Simulation summary

| crystal | space group | case | method | energy relative to the unstrained cell [meV/atom] | mean in-plane stress, positive in tension [GPa] |
|---|---|---|---|---|---|
| strontium cerate | P3m1, #156 | biaxially strained by +0.8% in the (0001) plane | CHGNet 0.3.0 (machine-learned potential) | 1.248 | 1.571 |